According to HSE06 on r²SCAN geometries, an In atom (bonded to 5 O at 2.06 to 2.30 Å) in indium zinc oxide (amorphous, 2 In per 1 Zn) (pristine, quenched model 8) (remark: such values missed their lab check, which had only other elements; a learned potential made the glass) has a ¹¹⁵In quadrupolar coupling constant C_Q of -139 MHz.